## Li1 N5 Si3 Zn1 (P21)
MPB, on r2SCAN with the gap of HSE06 results
minimum wavelength for anomalous GVD in a waveguide: 531 nm

## InVO3 (P63mc)
r2SCAN+U results
D_calc: 5.98 g/cc
formation energy with respect to competing phases: 91 meV/atom

## LiInTe2 (Pna21)
DFT (r2SCAN) results
high-frequency relative permittivity: 6.33

## Ge1 Pd2 Sr1 (R-3m)
DFT (r2SCAN) results
r2SCAN square-wire resistivity ρ (w = 8 nm, T = 300 K): 16.1 μΩ·cm

## Bi1 Lu1 Te3 (Fddd)
DFT (r2SCAN) results
magnetic moment: 0.00 μB per atom

## In8Al (I4/mmm)
DFT (r2SCAN) results
formation enthalpy: 0.06 eV/atom

## ScSiO2N (P63cm)
DFT (r2SCAN) results
average volume per atom: 9.7 A^3/atom

## Zn2BiSb3 (P41), (103) surface
DFT (r2SCAN) results
remark: may be polar
surface energy: 0.44 J m-2

## O6 Pb1 Sr2 Ti1 (P21/c)
G0W0 from r2SCAN results
onset energy of fast electron-initiated impact ionization (G0W0): 9.2 eV
G0W0 onset of fast hole-initiated impact ionisation: 4.1 eV
G0W0 electron lifetime at 15 eV above the CBM: 1.24 fs
computed G0W0 quasiparticle gap used in the ionisation rate calculation: 2.47 eV

## Al1 C1 Mo3 (Cmcm)
DFT (r2SCAN) results
D_calc: 8.04 g/cc
cohesive energy: 5.73 eV/atom
density of states at the Fermi level: 0.535 per eV per atom

## WAs2Te2 (R3m)
r2SCAN+rVV10 results
D_calc: 7.53 g/cc
formation energy with respect to competing phases: 29 meV/atom
cohesive energy: 3.95 eV/atom

## S5 Se1 Zr3 (P31m), (10-10) surface plane
r2SCAN+rVV10 results
surface energy: 1.00 J m-2

## VWSi4N8 (Pmma)
DFT (r2SCAN) results
site magnetic moment (max.): 0.57 Bohr magnetons
μ0M: 0.00 T
energy of the lowest non-ferromagnetic order relative to the ferromagnetic state: -10 meV per magnetic atom

## dinickel orthosilicate spinel, temperature: 300, grain: 20
Boltzmann equation in r2SCAN+U results
remark: without scattering by spins
κl,avg (300 K, phonon BTE, r2SCAN+U): 28.11 W/m-K
smallest principal value of the lattice thermal conductivity tensor at room temperature from the Boltzmann transport equation with r²SCAN+U: 28.11 W/m-K
κ_lat anisotropy ratio (max/min) at room temperature from BTE calculations using r2SCAN with a Hubbard U correction: 1.00
r2SCAN+U direction-averaged lattice thermal conductivity κL for 20 nm grains at room temperature: 7.0 W/m-K

## La3BiO (Pm-3m)
r2SCAN+rVV10 results
magnetic moment: 0.00 μB per atom

## Pb1 S3 Sc1 (R-3)
DFT (r2SCAN) results
shear modulus G: 22 GPa
E: 56 GPa

## Al1 N3 O1 Si2 (P21/m)
DD-r2SCANH results
DD-r²SCANH direct–fundamental gap difference Eg,dir − Eg: 0.00 eV

## Cs2Hg3SiTe6 (C2/c), (110) surface
DFT (r2SCAN) results
surface energy: 0.17 J m-2

## Al4 B2 Mo2 Os1 (Cmmm)
DFT (r2SCAN) results
shear modulus G: 155 GPa
E: 376 GPa

## In1 Na1 Te2 (I4/mcm)
r2SCAN+rVV10 results
lowest zone-centre optical mode frequency: 48 cm⁻¹
top of the phonon spectrum at Γ with the LO–TO correction applied: 194 cm⁻¹

## Ag12 Al17 (I-43m)
DFT (r2SCAN) results
formation enthalpy: 0.08 eV/atom

## rock-salt thorium nitride
r2SCAN, from the Fermi surface results
average plasma frequency: 6.70 eV

## GeTe2 (germanium ditelluride) (I-42d)
r2SCAN+rVV10 results
formation enthalpy: -0.02 eV/atom

## MnSnN2 (Pna21)
hybrid DFT (HSE06) results
computed bandgap energy: 1.31 eV

## Sb2SiO5 (C2/c)
r2SCAN+rVV10 results
shear modulus G: 43 GPa
E: 107 GPa

## Li2 Mg3 S6 Sn1 (C2/m)
DFT (r2SCAN) results
computed bandgap energy: 1.46 eV

## N2 Nb1 Zr1 (P63/mmc), (10-13) surface plane
DFT (r2SCAN) results
surface energy: 1.64 J m-2

## NiP2 (nickel diphosphide) (Pnnm)
DFT (r2SCAN) results
magnetic moment: 0.00 μB per atom

## H2 O4 Sc1 Y1 (R-3m)
DFT (r2SCAN) results
average volume per atom: 11.1 A^3/atom

## Ge4 Nd1 O12 Sr3 (P4/mmm)
r2SCAN+rVV10 results
shear modulus G: 117 GPa
E: 289 GPa

## Al2 Pd2 Sr1 (I4/mmm)
DFT (r2SCAN) results
formation enthalpy: -0.72 eV/atom

## CsPr2LuRe2O12 (R-3)
r2SCAN0 results
remark: 4f moments left out
magnetic moment: 0.00 μB per atom